Computed values

Task: estimate the r²SCANh result for a substitutional Cl impurity at the Se site (Cl<sub>Se</sub>) in YAgOSe (R-3m) (1 in 8).
Answer: computed HOMO-LUMO energy gap ΔE<sub>HL</sub> 0.000 eV

Task: estimate the DFT-r2SCAN result for the MoFe<sub>4</sub> (110) surface (I4/m) (13.5 Å film) (remark: doubtful).
Answer: electronic density of states near the Fermi level (within about 0.2 eV) 0.589 states/eV per atom, spin polarisation near the Fermi level -11.40 % and maximum local spin moment 3.051 μB